DFT results

rev-vdW-DF2 run on GeBi₂Te₄ (No. 160), Sb dopant on a Bi site (SbBi) (site 2 of 2), 1 out of 8 finished: cell length a = 4.344 angstrom, c-axis lattice parameter = 41.61 angstrom, average bond length at the dopant site (6 nearest neighbors) = 3.113 angstrom, change in cell volume per atom = -0.519 %
GGA-PBE run on TaC (P63/mmc) finished: cell length a = 3.710 angstrom, c-axis lattice parameter = 4.418 angstrom, density = 12.17 g/cm3, mean nearest-neighbour distance = 2.142 angstrom, shortest nearest-neighbor distance = 2.142 angstrom; vs experimental value: TaC (NaCl type, Fm-3m): density = 14.5 g/cm³ (X-ray density)
r²SCAN run on Cd₃SeTe₂ (No. 157) finished: cell length a = 7.855 angstrom, c-axis lattice parameter = 7.428 angstrom, density = 5.618 g/cm3, mean nearest-neighbour distance = 2.735 angstrom, average distance between Se and its 4 nearest neighbours = 2.688 angstrom
GGA-PBEsol run on GaAlO₃ (No. 161) finished: cell length a = 4.890 angstrom, c-axis lattice parameter = 13.20 angstrom, density = 5.273 g/cm3, mean nearest-neighbour distance = 1.885 angstrom, shortest nearest-neighbor distance = 1.878 angstrom